DFT results

Formula & System & Theory & Remark & Energy of the transition state relative to the neutral passivated site alone and a hole at the valence edge of Si [eV] & Energy of the final state relative to the neutral passivated site alone and a hole at the valence edge of Si [eV] \\
\hline
Si dangling bond with two Si and one O back bonds near the Si(001)/SiO2 interface & 1.2 Å into the Si from interface 1, total charge +1, reaction: Si-H → H in one of that atom's back bonds & HISS & one path at one site in one model; the same calculation in HSE06 missed its lab check & 1.95 & 1.86 \\